Relaxed structures from a DFT study of the reaction AlMe3 → AlMe2* + Me* (dissociative adsorption) on bare Nb(110)

They can include metastable forms and reference structures, such as a clean host or a free molecule. Learned potentials proposed many of the starting structures, and made any amorphous part.

A slab (AlC3H9Nb64), relaxed in r2SCAN+rVV10 with the first 32 atoms held:
77
Lattice="11.4108 0 0 -3.8036 10.7582 0 0 0 25" pbc="T T F"
Nb 0.951 1.345 6
Nb 3.804 1.345 6
Nb 6.656 1.345 6
Nb 9.509 1.345 6
Nb 0 4.034 6
Nb 2.853 4.034 6
Nb 5.705 4.034 6
Nb 8.558 4.034 6
Nb -0.951 6.724 6
Nb 1.902 6.724 6
Nb 4.755 6.724 6
Nb 7.607 6.724 6
Nb -1.902 9.413 6
Nb 0.951 9.413 6
Nb 3.804 9.413 6
Nb 6.656 9.413 6
Nb 0 0 8.329
Nb 2.853 0 8.329
Nb 5.705 0 8.329
Nb 8.558 0 8.329
Nb -0.951 2.69 8.329
Nb 1.902 2.69 8.329
Nb 4.755 2.69 8.329
Nb 7.607 2.69 8.329
Nb -1.902 5.379 8.329
Nb 0.951 5.379 8.329
Nb 3.804 5.379 8.329
Nb 6.656 5.379 8.329
Nb -2.853 8.069 8.329
Nb 0 8.069 8.329
Nb 2.853 8.069 8.329
Nb 5.705 8.069 8.329
Nb 8.555 4.034 10.635
Nb -0.951 6.728 10.635
Nb 4.75 6.728 10.644
Nb 7.615 6.718 10.631
Nb 6.651 9.416 10.645
Nb 0.964 1.344 10.685
Nb 3.827 1.329 10.701
Nb 9.5 1.345 10.659
Nb 6.639 1.351 10.687
Nb 0.009 4.028 10.652
Nb 2.858 4.023 10.685
Nb 5.701 4.034 10.658
Nb 1.899 6.733 10.658
Nb -1.903 9.418 10.658
Nb 0.939 9.427 10.686
Nb 3.805 9.412 10.692
Nb -2.836 8.046 12.85
Nb 11.335 0.02 12.883
Nb 1.836 2.736 12.898
Nb 7.574 2.709 12.857
Nb 10.436 2.718 12.904
Nb -1.9 5.379 12.885
Nb 0.917 5.394 12.903
Nb 3.76 5.445 12.883
Nb 6.684 5.372 12.85
Nb 2.932 7.99 12.911
Nb 5.753 8.036 12.907
Nb -0.028 8.095 12.855
Nb 4.855 10.711 12.91
Nb 4.768 2.702 13.043
Nb -0.958 10.743 13.042
Nb 1.922 10.745 13.054
H 2.837 10.098 14.939
H 4.741 3.763 15.037
H -1.966 10.415 15.035
Al 4.307 0.988 15.21
C 2.118 10.604 15.647
C 2.558 0.153 15.731
C 4.512 2.917 15.731
H 1.959 0.921 16.23
H 3.587 3.224 16.229
H 6.588 0.464 16.257
H 1.757 9.768 16.254
H -1.035 10.111 16.449
H 5.335 2.983 16.45

A slab (AlC3H9Nb64), relaxed in r2SCAN+rVV10 with the first 32 atoms held:
77
Lattice="11.4108 0 0 -3.8036 10.7582 0 0 0 25" pbc="T T F"
Nb 0.951 1.345 6
Nb 3.804 1.345 6
Nb 6.656 1.345 6
Nb 9.509 1.345 6
Nb 0 4.034 6
Nb 2.853 4.034 6
Nb 5.705 4.034 6
Nb 8.558 4.034 6
Nb -0.951 6.724 6
Nb 1.902 6.724 6
Nb 4.755 6.724 6
Nb 7.607 6.724 6
Nb -1.902 9.413 6
Nb 0.951 9.413 6
Nb 3.804 9.413 6
Nb 6.656 9.413 6
Nb 0 0 8.329
Nb 2.853 0 8.329
Nb 5.705 0 8.329
Nb 8.558 0 8.329
Nb -0.951 2.69 8.329
Nb 1.902 2.69 8.329
Nb 4.755 2.69 8.329
Nb 7.607 2.69 8.329
Nb -1.902 5.379 8.329
Nb 0.951 5.379 8.329
Nb 3.804 5.379 8.329
Nb 6.656 5.379 8.329
Nb -2.853 8.069 8.329
Nb 0 8.069 8.329
Nb 2.853 8.069 8.329
Nb 5.705 8.069 8.329
Nb 8.553 4.029 10.636
Nb -0.95 6.726 10.643
Nb 4.743 6.729 10.649
Nb 7.609 6.714 10.637
Nb -1.904 9.407 10.621
Nb 0.962 1.347 10.659
Nb 3.821 1.333 10.692
Nb 6.63 1.346 10.708
Nb 9.496 1.34 10.665
Nb 0.006 4.03 10.66
Nb 2.859 4.023 10.691
Nb 5.693 4.031 10.679
Nb 1.902 6.721 10.66
Nb 0.949 9.416 10.67
Nb 3.801 9.415 10.696
Nb 6.654 9.409 10.651
Nb 7.562 2.693 12.833
Nb 6.664 5.374 12.843
Nb 11.388 0 12.891
Nb 1.853 2.7 12.914
Nb 10.454 2.681 12.891
Nb 0.902 5.403 12.905
Nb 3.766 5.408 12.869
Nb 9.5 5.372 12.881
Nb 2.884 8.026 12.891
Nb 5.754 8.027 12.907
Nb -2.828 8.059 12.876
Nb -0.017 8.089 12.873
Nb 4.854 10.696 12.908
Nb -0.955 10.756 12.857
Nb 1.887 10.742 13.128
Nb 4.714 2.675 13.176
H 2.961 10.185 14.93
H 4.923 3.833 15.038
Al 4.174 0.925 15.313
C 4.629 2.925 15.621
C 2.155 10.646 15.57
H 6.524 0.574 16.209
H 3.737 3.235 16.174
H 1.81 9.805 16.181
H 5.458 2.835 16.333
C 2.933 0.376 16.736
H 2.009 0.959 16.715
H -1.145 10.08 16.655
H 3.398 0.524 17.717

A slab (AlC3H9Nb64), relaxed in r2SCAN+rVV10 with the first 32 atoms held:
77
Lattice="11.4108 0 0 -3.8036 10.7582 0 0 0 25" pbc="T T F"
Nb 0.951 1.345 6
Nb 3.804 1.345 6
Nb 6.656 1.345 6
Nb 9.509 1.345 6
Nb 0 4.034 6
Nb 2.853 4.034 6
Nb 5.705 4.034 6
Nb 8.558 4.034 6
Nb -0.951 6.724 6
Nb 1.902 6.724 6
Nb 4.755 6.724 6
Nb 7.607 6.724 6
Nb -1.902 9.413 6
Nb 0.951 9.413 6
Nb 3.804 9.413 6
Nb 6.656 9.413 6
Nb 0 0 8.329
Nb 2.853 0 8.329
Nb 5.705 0 8.329
Nb 8.558 0 8.329
Nb -0.951 2.69 8.329
Nb 1.902 2.69 8.329
Nb 4.755 2.69 8.329
Nb 7.607 2.69 8.329
Nb -1.902 5.379 8.329
Nb 0.951 5.379 8.329
Nb 3.804 5.379 8.329
Nb 6.656 5.379 8.329
Nb -2.853 8.069 8.329
Nb 0 8.069 8.329
Nb 2.853 8.069 8.329
Nb 5.705 8.069 8.329
Nb 8.564 4.03 10.643
Nb -0.946 6.718 10.644
Nb 4.755 6.719 10.635
Nb 7.599 6.73 10.63
Nb 6.661 9.413 10.636
Nb 0.968 1.339 10.688
Nb 6.643 1.347 10.685
Nb 9.518 1.345 10.658
Nb 3.779 1.361 10.702
Nb 0 4.034 10.689
Nb 2.863 4.02 10.686
Nb 5.706 4.03 10.657
Nb 1.904 6.715 10.657
Nb -1.898 9.414 10.659
Nb 0.945 9.425 10.685
Nb 3.795 9.419 10.654
Nb 6.64 5.401 12.848
Nb 8.532 8.074 12.849
Nb 7.683 2.669 12.88
Nb 10.362 2.737 12.908
Nb 3.831 5.357 12.853
Nb 9.464 5.41 12.906
Nb 0.872 5.455 12.909
Nb 0.043 8.003 12.883
Nb 2.886 8.056 12.9
Nb 5.707 8.067 12.886
Nb -3.77 10.74 12.857
Nb 1.964 10.714 12.896
Nb 4.78 10.731 12.901
Nb 4.756 2.709 13.041
Nb -0.968 10.745 13.043
Nb 1.884 2.702 13.056
H 0.973 3.351 14.947
H 5.768 3.041 15.035
H -0.942 9.686 15.038
Al 3.303 1.698 15.211
C 5.053 2.534 15.73
C 1.688 2.838 15.652
C -0.702 10.529 15.733
H 5.657 1.765 16.22
H 0.225 10.215 16.222
H 1.021 2.216 16.257
H 2.052 3.669 16.265
H 4.841 3.327 16.455
H -1.52 10.464 16.459

A slab (AlC3H9Nb64), relaxed in r2SCAN+rVV10 with the first 32 atoms held:
77
Lattice="11.4108 0 0 -3.8036 10.7582 0 0 0 25" pbc="T T F"
Nb 0.951 1.345 6
Nb 3.804 1.345 6
Nb 6.656 1.345 6
Nb 9.509 1.345 6
Nb 0 4.034 6
Nb 2.853 4.034 6
Nb 5.705 4.034 6
Nb 8.558 4.034 6
Nb -0.951 6.724 6
Nb 1.902 6.724 6
Nb 4.754 6.724 6
Nb 7.607 6.724 6
Nb -1.902 9.413 6
Nb 0.951 9.413 6
Nb 3.804 9.413 6
Nb 6.656 9.413 6
Nb 0 0 8.329
Nb 2.853 0 8.329
Nb 5.705 0 8.329
Nb 8.558 0 8.329
Nb -0.951 2.69 8.329
Nb 1.902 2.69 8.329
Nb 4.754 2.69 8.329
Nb 7.607 2.69 8.329
Nb -1.902 5.379 8.329
Nb 0.951 5.379 8.329
Nb 3.804 5.379 8.329
Nb 6.656 5.379 8.329
Nb -2.853 8.069 8.329
Nb 0 8.069 8.329
Nb 2.853 8.069 8.329
Nb 5.705 8.069 8.329
Nb 0.958 1.35 10.634
Nb 7.608 6.731 10.622
Nb -1.904 9.424 10.636
Nb 0.962 9.408 10.646
Nb 6.656 9.411 10.643
Nb 3.816 1.348 10.678
Nb 9.503 1.349 10.659
Nb 6.649 1.355 10.689
Nb 0.013 4.04 10.666
Nb 2.879 4.033 10.708
Nb 5.688 4.046 10.691
Nb 8.547 4.033 10.659
Nb -0.95 6.729 10.651
Nb 1.904 6.722 10.693
Nb 4.756 6.721 10.67
Nb 3.803 9.416 10.659
Nb 2.849 0.005 12.843
Nb 1.952 2.685 12.833
Nb 0.009 0.007 12.88
Nb -0.944 2.698 12.888
Nb 7.654 2.678 12.912
Nb -1.88 5.38 12.892
Nb 0.847 5.443 12.907
Nb 6.66 5.382 12.856
Nb 5.721 8.048 12.876
Nb -0.051 8.111 12.903
Nb 2.822 8.109 12.888
Nb 8.53 8.078 12.879
Nb 1.94 10.727 12.867
Nb 4.803 10.733 12.903
Nb 3.815 5.397 13.124
Nb 4.799 2.704 13.175
H 2.745 5.961 14.927
H 4.554 1.572 15.053
Al 5.328 4.466 15.312
C 4.894 2.468 15.631
C 3.541 5.491 15.572
H 5.798 2.135 16.148
H 2.967 4.802 16.2
H 3.88 6.328 16.191
H 4.094 2.57 16.374
H 6.85 6.097 16.609
H 7.526 4.471 16.668
C 6.593 5.039 16.705
H 6.153 4.894 17.697

A slab (AlC3H9Nb64), relaxed in r2SCAN+rVV10 with the first 32 atoms held:
77
Lattice="11.4108 0 0 -3.8036 10.7582 0 0 0 25" pbc="T T F"
Nb 0.951 1.345 6
Nb 3.804 1.345 6
Nb 6.656 1.345 6
Nb 9.509 1.345 6
Nb 0 4.034 6
Nb 2.853 4.034 6
Nb 5.705 4.034 6
Nb 8.558 4.034 6
Nb -0.951 6.724 6
Nb 1.902 6.724 6
Nb 4.755 6.724 6
Nb 7.607 6.724 6
Nb -1.902 9.413 6
Nb 0.951 9.413 6
Nb 3.804 9.413 6
Nb 6.656 9.413 6
Nb 0 0 8.329
Nb 2.853 0 8.329
Nb 5.705 0 8.329
Nb 8.558 0 8.329
Nb -0.951 2.69 8.329
Nb 1.902 2.69 8.329
Nb 4.755 2.69 8.329
Nb 7.607 2.69 8.329
Nb -1.902 5.379 8.329
Nb 0.951 5.379 8.329
Nb 3.804 5.379 8.329
Nb 6.656 5.379 8.329
Nb -2.853 8.069 8.329
Nb 0 8.069 8.329
Nb 2.853 8.069 8.329
Nb 5.705 8.069 8.329
Nb 3.8 1.336 10.625
Nb 6.659 1.342 10.649
Nb 0.945 1.355 10.641
Nb -0.011 4.03 10.65
Nb -1.916 9.42 10.639
Nb 6.639 9.415 10.634
Nb 9.502 1.352 10.656
Nb 2.861 4.038 10.672
Nb 5.721 4.024 10.683
Nb 8.549 4.043 10.677
Nb -0.946 6.719 10.659
Nb 1.909 6.723 10.698
Nb 4.765 6.71 10.701
Nb 7.604 6.716 10.687
Nb 0.95 9.409 10.665
Nb 3.805 9.415 10.651
Nb 5.675 8.082 12.845
Nb 8.544 8.077 12.839
Nb 2.838 0.036 12.882
Nb 11.395 0.009 12.878
Nb -0.905 2.683 12.901
Nb 1.901 2.697 12.879
Nb 4.776 2.657 12.869
Nb 7.616 2.657 12.92
Nb -1.876 5.365 12.878
Nb 0.95 5.394 12.95
Nb -0.085 8.133 12.879
Nb 1.914 10.748 12.907
Nb 4.752 10.732 12.898
Nb 3.844 5.34 12.991
Nb 2.801 8.074 12.961
Nb 6.68 5.328 13.183
C 2.383 6.38 14.655
H 3.216 5.804 15.129
H 1.473 5.96 15.139
H 7.174 6.383 15.096
H 2.455 7.387 15.127
Al 5.699 3.812 15.211
C 6.723 5.539 15.669
H 7.54 5.175 16.299
H 5.987 6.028 16.318
H 4.619 2.095 16.803
C 5.155 3.036 16.929
H 4.503 3.726 17.473
H 6.031 2.848 17.557

A slab (AlC3H9Nb64), relaxed in r2SCAN+rVV10 with the first 32 atoms held:
77
Lattice="11.4108 0 0 -3.8036 10.7582 0 0 0 25" pbc="T T F"
Nb 0.951 1.345 6
Nb 3.804 1.345 6
Nb 6.656 1.345 6
Nb 9.509 1.345 6
Nb 0 4.034 6
Nb 2.853 4.034 6
Nb 5.705 4.034 6
Nb 8.558 4.034 6
Nb -0.951 6.724 6
Nb 1.902 6.724 6
Nb 4.755 6.724 6
Nb 7.607 6.724 6
Nb -1.902 9.413 6
Nb 0.951 9.413 6
Nb 3.804 9.413 6
Nb 6.656 9.413 6
Nb 0 0 8.329
Nb 2.853 0 8.329
Nb 5.705 0 8.329
Nb 8.558 0 8.329
Nb -0.951 2.69 8.329
Nb 1.902 2.69 8.329
Nb 4.755 2.69 8.329
Nb 7.607 2.69 8.329
Nb -1.902 5.379 8.329
Nb 0.951 5.379 8.329
Nb 3.804 5.379 8.329
Nb 6.656 5.379 8.329
Nb -2.853 8.069 8.329
Nb 0 8.069 8.329
Nb 2.853 8.069 8.329
Nb 5.705 8.069 8.329
Nb 3.8 1.336 10.625
Nb 6.66 1.341 10.649
Nb 0.945 1.356 10.641
Nb -0.011 4.031 10.649
Nb -1.917 9.42 10.638
Nb 6.639 9.414 10.634
Nb 9.503 1.353 10.654
Nb 2.861 4.039 10.674
Nb 5.721 4.024 10.682
Nb 8.549 4.043 10.679
Nb -0.947 6.719 10.659
Nb 1.909 6.724 10.698
Nb 4.765 6.708 10.7
Nb 7.603 6.716 10.686
Nb 0.951 9.409 10.665
Nb 3.805 9.414 10.65
Nb 5.681 8.079 12.845
Nb 8.538 8.08 12.839
Nb 2.836 0.037 12.881
Nb 11.395 0.01 12.877
Nb -0.904 2.683 12.9
Nb 1.901 2.698 12.879
Nb 4.776 2.656 12.867
Nb 7.622 2.653 12.921
Nb -1.872 5.364 12.877
Nb 0.949 5.396 12.948
Nb -0.087 8.134 12.879
Nb 1.915 10.746 12.909
Nb 4.751 10.735 12.897
Nb 3.851 5.338 12.995
Nb 2.801 8.074 12.959
Nb 6.679 5.328 13.184
C 2.378 6.383 14.653
H 3.215 5.809 15.123
H 1.47 5.961 15.139
H 7.385 6.24 15.105
H 2.45 7.389 15.127
Al 5.675 3.821 15.209
C 6.809 5.474 15.674
H 7.559 5.016 16.328
H 6.128 6.061 16.3
H 4.479 2.17 16.787
C 5.111 3.048 16.921
H 5.989 2.746 17.503
H 4.557 3.779 17.518

A slab (AlC3H9Nb64), relaxed in r2SCAN+rVV10 with the first 32 atoms held:
77
Lattice="11.4108 0 0 -3.8036 10.7582 0 0 0 25" pbc="T T F"
Nb 0.951 1.345 6
Nb 3.804 1.345 6
Nb 6.656 1.345 6
Nb 9.509 1.345 6
Nb 0 4.034 6
Nb 2.853 4.034 6
Nb 5.705 4.034 6
Nb 8.558 4.034 6
Nb -0.951 6.724 6
Nb 1.902 6.724 6
Nb 4.755 6.724 6
Nb 7.607 6.724 6
Nb -1.902 9.413 6
Nb 0.951 9.413 6
Nb 3.804 9.413 6
Nb 6.656 9.413 6
Nb 0 0 8.329
Nb 2.853 0 8.329
Nb 5.705 0 8.329
Nb 8.558 0 8.329
Nb -0.951 2.69 8.329
Nb 1.902 2.69 8.329
Nb 4.755 2.69 8.329
Nb 7.607 2.69 8.329
Nb -1.902 5.379 8.329
Nb 0.951 5.379 8.329
Nb 3.804 5.379 8.329
Nb 6.656 5.379 8.329
Nb -2.853 8.069 8.329
Nb 0 8.069 8.329
Nb 2.853 8.069 8.329
Nb 5.705 8.069 8.329
Nb 9.523 1.34 10.642
Nb -0.967 6.73 10.647
Nb 4.764 6.728 10.636
Nb 7.599 6.726 10.639
Nb -1.904 9.42 10.632
Nb 3.808 9.41 10.649
Nb 6.662 9.412 10.629
Nb 0.963 1.349 10.671
Nb 6.663 1.333 10.676
Nb 3.795 1.361 10.686
Nb 0.003 4.033 10.684
Nb 2.852 4.032 10.696
Nb 5.706 4.027 10.706
Nb 8.575 4.032 10.669
Nb 1.884 6.734 10.656
Nb 0.947 9.429 10.662
Nb 2.865 0.017 12.863
Nb 7.712 2.628 12.912
Nb 10.459 2.684 12.898
Nb 0.875 5.45 12.902
Nb 3.746 5.436 12.851
Nb 9.473 5.408 12.886
Nb -0.034 8.105 12.899
Nb 2.821 8.106 12.908
Nb 5.71 8.056 12.88
Nb 8.518 8.069 12.876
Nb -3.763 10.726 12.851
Nb 1.98 10.714 12.889
Nb 4.811 10.718 12.906
Nb 4.742 2.766 13.004
Nb 6.651 5.351 12.959
Nb 1.891 2.687 13.117
C 6.38 3.602 14.647
H 0.751 2.152 15.019
H 7.22 3.025 15.099
H 5.468 3.155 15.116
Al 2.804 4.21 15.165
H 6.436 4.589 15.153
C 1.398 2.815 15.641
H 0.688 3.43 16.206
H 1.886 2.126 16.337
H 4.396 5.637 16.63
C 3.611 4.902 16.816
H 4.036 4.09 17.413
H 2.844 5.39 17.425

A slab (AlC3H9Nb64), relaxed in r2SCAN+rVV10 with the first 32 atoms held:
77
Lattice="11.4108 0 0 -3.8036 10.7582 0 0 0 25" pbc="T T F"
Nb 0.951 1.345 6
Nb 3.804 1.345 6
Nb 6.656 1.345 6
Nb 9.509 1.345 6
Nb 0 4.034 6
Nb 2.853 4.034 6
Nb 5.705 4.034 6
Nb 8.558 4.034 6
Nb -0.951 6.724 6
Nb 1.902 6.724 6
Nb 4.754 6.724 6
Nb 7.607 6.724 6
Nb -1.902 9.413 6
Nb 0.951 9.413 6
Nb 3.804 9.413 6
Nb 6.656 9.413 6
Nb 0 0 8.329
Nb 2.853 0 8.329
Nb 5.705 0 8.329
Nb 8.558 0 8.329
Nb -0.951 2.69 8.329
Nb 1.902 2.69 8.329
Nb 4.754 2.69 8.329
Nb 7.607 2.69 8.329
Nb -1.902 5.379 8.329
Nb 0.951 5.379 8.329
Nb 3.804 5.379 8.329
Nb 6.656 5.379 8.329
Nb -2.853 8.069 8.329
Nb 0 8.069 8.329
Nb 2.853 8.069 8.329
Nb 5.705 8.069 8.329
Nb 0.944 1.362 10.633
Nb 8.562 4.031 10.649
Nb 7.615 6.73 10.624
Nb -1.913 9.426 10.638
Nb 3.804 9.425 10.649
Nb 6.644 9.415 10.64
Nb 9.499 1.348 10.654
Nb 3.81 1.351 10.686
Nb 6.645 1.35 10.678
Nb 0.001 4.033 10.652
Nb 2.871 4.029 10.7
Nb 5.721 4.023 10.682
Nb -0.947 6.726 10.665
Nb 1.905 6.718 10.698
Nb 4.754 6.715 10.673
Nb 0.957 9.411 10.658
Nb 2.836 0.015 12.837
Nb 1.884 2.711 12.843
Nb 11.397 0.013 12.876
Nb -0.929 2.702 12.898
Nb 7.645 2.687 12.921
Nb -1.886 5.369 12.906
Nb 6.696 5.369 12.866
Nb -0.091 8.13 12.877
Nb 2.837 8.065 12.948
Nb 5.699 8.067 12.879
Nb 8.517 8.072 12.88
Nb 1.924 10.736 12.877
Nb 4.776 10.717 12.899
Nb 3.859 5.348 12.993
Nb 0.929 5.429 12.959
Nb 4.81 2.685 13.186
C 2.388 6.387 14.652
H 4.114 1.771 15.103
H 3.209 5.79 15.121
H 1.464 5.983 15.127
H 2.484 7.383 15.139
Al 5.902 4.133 15.21
C 4.687 2.538 15.674
H 5.347 1.948 16.318
H 3.933 3.015 16.308
H 7.077 5.794 16.794
C 6.44 4.919 16.924
H 6.989 4.185 17.522
H 5.561 5.222 17.501
